Simulation summary

We ran r²SCAN ΔSCF on r²SCAN+rVV10 geometries on a surface Zr atom (bonded to 6 O, and to O of the adsorbate; 1.6 Å below the adsorbate-free surface's top heavy atom) beside the adsorbed product of the step OH* + MeSO3H → O3SMe* + H2O on hydroxylated monoclinic ZrO2(-111), with 4.5 bridging OH per nm² (coverage 0.75 per nm²) (remark: its lab check passed, but had no case like this; its calibration, in a metal, may not carry over; the product may have lower forms; less sure for a transition metal in a compound) and found that its core-level Zr 3d5/2 binding energy (from the vacuum level of the adsorbate-free surface, calibrated to one measured line) is 185.85 eV.
We ran scalar-relativistic LDA on an isolated N⁰–Rb⁰ atom pair (lowest state found, E(AB) − E(A) − E(B)) (remark: not checked against measurements) and found that its interaction energy (1.6 Å apart) is 1.289 eV, its interaction energy (1.8 Å apart) is 0.221 eV, its interaction energy (2 Å apart) is -0.881 eV and its interaction energy (2.2 Å apart) is -1.384 eV.
When an hcp Os bicrystal boundary of symmetric tilt type, GB plane (10-12), tilt axis [1-210] is calculated with r2SCAN (remark: this method missed its lab check), the grain boundary energy is 1.31 J/m² and the excess volume per area is 0.09 Å.
When an O atom (bonded to C, and to Ir of the surface) of intact adsorbed HCOOH on (2×2)-O_fcc/Ir(111) at θ_O = 0.25 (0.98 nm⁻² coverage) is calculated with RPBE ΔSCF on r²SCAN+rVV10 geometries, the core-level O 1s binding energy (from the Fermi level, calibrated to one measured line) is 532.09 eV.
When an In atom (bonded to 6 O; 4.00 Å from the defect) at an O vacancy (charge 0; the missing O was bonded to 3 Ga; nearest metals Ga at 1.5 Å, Ga at 1.6 Å, Ga at 2.2 Å, Ga at 3.5 Å and Ga at 3.9 Å) in amorphous indium-gallium oxide (1:5 In:Ga) is calculated with r2SCAN (remark: such values missed their lab check, which had only other elements; a learned potential made the glass), the quadrupole coupling C_Q of ¹¹⁵In is -252 MHz and the field-gradient asymmetry η is 0.12.
We ran PBEsol on r²SCAN+rVV10 geometries on a free-standing Hf0.5Zr0.5O2 slab (parent phase: polar orthorhombic Pca21, orientation: (101), cation layers: 8) (polar axis along c, alternating Hf and Zr planes, 1 NH2⁻ adsorbed on the positive surface and 1 H⁺ on the negative surface per 37 Å² cell) (remark: not checked against measurements) and found that its surface energy (mean of both faces, relative to the crystal and free NH3 at 0 K) is 1.32 J/m2, its energy relative to the bulk monoclinic (P21/c) phase and free NH3 at 0 K is 435.3 meV per cation, its energy of the crystal that it was cut from relative to the bulk monoclinic (P21/c) phase is 55.2 meV per cation and its energy change from the bare film (per pair of charges put on the faces, taking up NH3, negative if favorable) is -2.333 eV.
When a knocked-on carbon atom in carbon [No. 227] (PKA coordinated by 4 C, 184-atom supercell, 0 K, recoil direction [0.69 1 -0.38], 54° from the direction to a bonded neighbor, impact parameter 0.8 Å with the C atom 4.3 Å ahead) is calculated with r²SCAN molecular dynamics (remark: not checked against measurements; run without spin, though a magnetic state lies lower), the energy stored in the relaxed damage (after a recoil of 46.9 eV) is 19.00 eV.
When the Au(i) defect in baddeleyite-type hafnium oxide (total magnetization (μB): 0 for q = +1, 1 for q = 0) is calculated with r2SCAN (remark: one charge is never the lowest (negative U); from an extrapolated curve; such barriers missed their lab check, and real ones can be far lower), the classical capture barrier from the configuration-coordinate curves (electron capture at charge +1) is 0.02 eV.
When the surface reaction CH2CHCHCHCHCHCC_ads → CHCHCHCHCHCHCC_ads + H_ads on single-crystal Cu(111) is calculated with rev-vdW-DF2 (remark: not checked against measurements), the reaction energy (each species adsorbed separately) is 0.61 eV.
When the decomposition of surface-bound Al(CH3)2ClF to surface-bound Al(CH3)ClF and CH3 on aluminum-terminated Al3Ti(110) is calculated with RPBE//rev-vdW-DF2, the activation barrier from the adsorbed reactant is 1.14 eV.
When the reaction O-[C6H15Si]* + HfCp(NMe2)3 → O-Hf(C5H5)(NMe2)2* + [C6H15Si]NMe2 (HfCp(NMe2)3 = (cyclopentadienyl)tris(dimethylamido)hafnium) at a full inhibitor layer of butyl(dimethylamino)dimethylsilane (bound by SiMe2(nBu)(NMe2) + H* → SiC6H15* + C2H7N; 2.1 per nm²), less one molecule per cell, on OH-terminated amorphous SiO2 (4.1 OH nm⁻²) (1.45 nm² surface unit cell) is calculated with ωB97M-V//r²SCAN+rVV10 (remark: not checked against measurements; one patch of a glass that a learned potential made; the slab has a lower form), the reaction energy (from the separated reactants to the adsorbed products) is -0.33 eV.
When C substituting for one Al atom at a depth of 2.7 Å in Al-terminated γ-TiAl(110) (carbon sits off-site in the relaxed structure, indices in the four-atom cell basis) is calculated with RPBE on rescaled rev-vdW-DF2 geometries (remark: the same calculation in rev-vdW-DF2 missed its lab check on pure metals; metastable, as a structure with a displaced host atom lies over 1 eV lower), the substitution energy (C taken from gaseous CH4 minus 2 H2, Al returned to solid Al) is 3.22 eV and the segregation energy (from the like site 5.5 Å deep, negative if this site is favored) is -0.16 eV.
When an H atom (neighbours Zn at 1.70 Å (which has 4 O); nearest O at 2.33 and 2.47 Å) with the most spin in its sphere at interstitial H (charge 0; as H on metal; nearest metals Zn at 1.7 Å, Ga at 2.5 Å, Ga at 2.8 Å, Ga at 2.9 Å and In at 2.9 Å) in amorphous In-Ga-Zn oxide (In:Ga:Zn = 1:2:1) is calculated with r2SCAN (remark: a learned potential made the glass; this form is never the stable one in HSE06), the isotropic ¹H hyperfine coupling is 1009 MHz, the principal ¹H hyperfine value (smallest in size) is 1007 MHz, the principal ¹H hyperfine value (middle in size) is 1009 MHz and the principal ¹H hyperfine value (largest in size) is 1011 MHz.
We ran r2SCAN on Ti vacancy in Al2Ti [Cmmm] (with the a axis shorter than b) (remark: not checked against measurements; a lower path may exist; uses lower magnetic states in which it wasn't relaxed) and found that its migration volume (along c) is 6.6 Å³, its Vineyard attempt frequency (along c) is 120 THz and its magnitude of the saddle's imaginary frequency (along c) is 3.7 THz.
We ran ωB97X-D3(BJ) on gaseous Rh(O2CH)3⁺ (doublet, cation of: tris(formato)rhodium) and found that its zero-point energy is 2.038 eV.
When the reaction Ga(tfac)* + Htfac(g) → Ga(tfac)2* + H* (on O) (tfac = trifluoroacetylacetonate) at a top Ga atom (originally bonded to 3 O) on bare β-Ga2O3(010) (1.37 nm² cell) is calculated with r²SCAN+rVV10 (remark: not checked against measurements; crowded by its periodic images; the surface is metastable, as it has a lower form), the reaction energy of the ligand's uptake is -2.83 eV.
We ran HISS + one-dimensional multiphonon theory with HSE06 coupling on the V(Zn) defect in wurtzite zinc oxide (total magnetization (μB): 2 for q = 0, 1 for q = -1) (remark: from an extrapolated curve; near or past the s-wave limit, so it only shows fast capture; such values missed their lab check badly, and real capture can be far faster) and found that its direct multiphonon capture cross-section at 300 K (hole capture at charge -1) is 2.1e-13 cm².
When a Ga atom (neighbours O at 1.79, 1.83 and 1.85 Å; nearest metal Ga at 2.88 Å; 1.65 Å from the defect) at an O vacancy (charge +1; the missing O was bonded to 3 Ga; nearest metals Ga at 1.6 Å, Ga at 1.9 Å, Ga at 2.4 Å, Zn at 3.5 Å and Zn at 3.7 Å) in amorphous gallium-zinc oxide (1:2 Ga:Zn) is calculated with HSE06 on r²SCAN geometries (remark: a learned potential made the glass; this form is never the stable one in HSE06), the net s spin on the atom (in its PAW sphere) is 0.049 electrons, the net p spin on the atom (in its PAW sphere) is 0.080 electrons and the net d spin on the atom (in its PAW sphere) is 0.015 electrons.
We ran rev-vdW-DF2 on CH3CH(O)CH2NCH2* -> CH3CH(O)CH2NCH* + H* on δ-Ni2Si(100) with Ni termination, in the b < a < c setting (remark: this method missed its lab check) and found that its activation barrier from the adsorbed reactant is 0.44 eV.
We ran HSE06 on r²SCAN geometries on an In atom (bonded to 4 O; to 5 O without the defect; 3.42 Å from the defect) at an O vacancy (charge 0; the missing O was bonded to 3 In; nearest metals In at 1.5 Å, In at 2.0 Å, In at 2.3 Å, In at 3.4 Å and In at 3.6 Å) in In2O3 in the amorphous state (remark: such values missed their lab check, which had only other elements; a learned potential made the glass; it may ionize in a larger cell) and found that its quadrupole coupling C_Q of ¹¹⁵In is 280 MHz.
When the NH3 adlayer on the Mo/Si-terminated (110) surface of tetragonal MoSi2 (1.25 nm² surface supercell) is calculated with r²SCAN+rVV10//rev-vdW-DF2 (remark: not checked against measurements; the program warned about an electronic state), the mean adsorption energy per adsorbate (negative if bound) (5.6 per nm²) is -0.90 eV.
When the O(i) defect in scandium trialuminide [No. 221] is calculated with r2SCAN, the relaxation volume (216-site supercell) is 12.0 Å³, the distance from the defect atom to the nearest Al atom is 1.82 Å and the Bader charge of the O defect atom is -1.87 e.
When Be on Ga's site at the extrinsic stacking fault on (111) in GaAs [F-43m] (charge -1) is calculated with HSE06 on r²SCAN geometries (VASP) (remark: not checked against measurements; uncertain by about 0.005 eV from the potential step across the fault), the segregation energy (on the site nearest the fault plane, negative if bound, from the side of the polar fault on which the guest's energy is lower) is 0.014 eV.
We ran ωB97X-D3(BJ) on TS(MoO2F2 + SiH4 → MoO(SiH3)(OH)F2, gas-phase addition) (on the S = 0 spin surface) and found that its H-Si distance (breaking bond) is 1.91 Å, its H-Si Mayer bond order (breaking bond) is 0.26, its Mo-Si distance (forming bond) is 2.72 Å, its Mo-Si Mayer bond order (forming bond) is 0.71, its H-O distance (forming bond) is 1.25 Å and its H-O Mayer bond order (forming bond) is 0.42.
When the homogeneous gas-phase protolytic reaction between CuCl and HI producing CuI and HCl is calculated with PBE0-D3(BJ)//ωB97X-D3(BJ) (remark: the same calculation in ωB97M-V missed its lab check on transition metals' reaction enthalpies), the reaction enthalpy at 298 K is -45.7 kJ/mol.
When a substrate-free layer, 1.06 nm thick, parallel to the (110) plane of IrAl [No. 221] (thickness: 5 atomic layers, top-side adsorbate: ordered Cl at 7.9 atoms/nm², temperature: 300 K, transport direction: [1-10]) is calculated with RPBE on rescaled r²SCAN geometries (remark: not checked against measurements; the adsorbed atoms are so close that they probably repel and overlap), the ballistic conductance per width (Fermi level shifted by -0.2 eV) is 5.31 G₀/nm, the ballistic conductance per width (Fermi level shifted by -0.1 eV) is 5.05 G₀/nm, the ballistic conductance per width (Fermi level shifted by +0.1 eV) is 4.32 G₀/nm and the ballistic conductance per width (Fermi level shifted by +0.2 eV) is 3.79 G₀/nm.
When diffusion of the As interstitial or interstitialcy along the Σ5 (210)[001] symmetric tilt grain boundary in diamond-cubic Si (charge 0) is calculated with HSE06 (remark: not checked against measurements), the segregation energy from the same defect in bulk Si (negative if bound) is -1.77 eV.
When the gas-phase dipolar dissociation e⁻ + RuF → Ru⁺ + F⁻ + e⁻ is calculated with PBE0-D3(BJ)//ωB97X-D3(BJ) (remark: not checked against measurements; an atom's spin-orbit lowering may be too small), the thermochemical threshold energy at 0 K is 8.29 eV.
We ran HISS on an O vacancy in amorphous Ga-Zn oxide (Ga:Zn = 5:1) (174-atom sample no. 6, Fermi level at the conduction band minimum, against ½O2) (remark: a learned potential made the glass; not checked against measurements) and found that its lowest formation energy plus long-range migration barrier (charge +2) is 6.55 eV.
When nitrogen incorporated in place of oxygen in a low-density amorphous InGaZnO4 network (mass density 4.75 g/cm³) (charge state -1, nitride ion, bond lengths N–Zn 2.09 Å and N–In 2.17, 2.18 and 2.29 Å) is calculated with r2SCAN (remark: a learned potential made the glass), the highest harmonic wavenumber of the defect's atoms, with the host held is 543 cm-1 and the Bader charge of that N is -1.47 e.
When RuO4 adsorbed on Ru(0001) with a precoverage of 5.9 CO nm⁻² (1.02 nm² surface supercell) is calculated with rev-vdW-DF2 (remark: this method missed its lab check on clean surfaces; a pose with a barely broken bond is lower; an adsorbed state may be short-lived; it may split as it lands; a ligand has nearly left the adsorbed molecule; it binds differently on the clean surface), the change in adsorption energy from the clean surface (positive if weaker) is 1.96 eV.
When an In atom (neighbours O at 2.06, 2.16, 2.19, 2.27, 2.36 and 2.60 Å; nearest metal In at 3.40 Å; 4.03 Å from the defect) at an O vacancy (charge +1; the missing O was bonded to 1 In, 1 Ga and 2 Zn; nearest metals In at 1.8 Å, Zn at 2.2 Å, Zn at 2.6 Å, Ga at 3.0 Å and Ga at 3.6 Å) in amorphous In-Ga-Zn oxide (In:Ga:Zn = 3:1:2) is calculated with HSE06 on r²SCAN geometries (remark: a learned potential made the glass; this form is never the stable one in HSE06), the net s spin on the atom (in its PAW sphere) is 0.002 electrons, the net p spin on the atom (in its PAW sphere) is 0.000 electrons and the net d spin on the atom (in its PAW sphere) is 0.000 electrons.